DFT results

Rb3Cd2FeCl9 (C2/m)
functional: r²SCAN+U+rVV10
E_hull: 21 meV/atom
ρ_calc: 3.57 g cm⁻³

NbCu2NdBa2O8 (P4/mmm)
functional: r²SCAN shifted to the HSE06 gap
ordinary-ray index of refraction at a wavelength of 589 nm: 2.67
refractive index along the c axis at 589 nm: 2.20

MoWC2 (Imm2)
functional: r2SCAN
reflectance dip wavelength: 520 nm
reflectivity at the dip: 47 %

Mo2ScKO8 (P-3m1)
functional: r2SCAN
K 3p orbital occupancy per atom: 6.0
centroid of the occupied K 3p PDOS (E_VBM = 0): -10.73 eV
Sc 3d orbital occupancy per atom: 1.1
centroid of the occupied Sc 3d PDOS (E_VBM = 0): -2.57 eV
Mo 4d orbital occupancy per atom: 3.4
centroid of the occupied Mo 4d PDOS (E_VBM = 0): -3.39 eV

FeSr2GeO6 (Fm-3m)
functional: r²SCAN+U
CIE L*: 40
colour parameter a*: 10
CIELAB b* (+ yellow, − blue): -15
chroma C*: 18

BiPt2Te (P-6m2)
functional: r2SCAN
density of electronic states at ε_F: 0.57 per eV per atom

Au6AgPd5 (Cmmm)
functional: r2SCAN
imaginary dielectric function ε_2 (interband only) at 0.5 eV: 35
imaginary dielectric function ε_2 (interband only) at 0.75 eV: 26
imaginary dielectric function ε_2 (interband only) at 1 eV: 24
imaginary dielectric function ε_2 (interband only) at 1.25 eV: 21
imaginary dielectric function ε_2 (interband only) at 1.5 eV: 20
imaginary dielectric function ε_2 (interband only) at 2 eV: 15

Y2Ga2Si (C2/m)
functional: r2SCAN
ΔE_f: -0.75 eV atom⁻¹

GaNi3La2Si4 (P-4m2)
functional: r2SCAN
La 5d orbital occupancy per atom: 2.4
centre of gravity of the occupied La 5d states with respect to the Fermi energy: -2.97 eV
La 4f orbital occupancy per atom: 0.2
centre of gravity of the occupied La 4f states with respect to the Fermi energy: -1.98 eV
Ni 3d orbital occupancy per atom: 8.9
centre of gravity of the occupied Ni 3d states with respect to the Fermi energy: -2.19 eV

SnAu5Si (P4/mmm)
functional: r2SCAN
reflectivity at 450 nm: 61 %
reflectivity at 550 nm: 68 %
reflectivity at 633 nm: 71 %
reflectivity at 650 nm: 71 %

Zn2AuMg3Y3 (P-62m)
functional: r2SCAN
incompressibility: 64 GPa

ErGa3 (Pm-3m)
functional: r2SCAN
reflectivity at 450 nm: 72 %
reflectivity at 550 nm: 71 %
reflectivity at 633 nm: 69 %
reflectivity at 650 nm: 69 %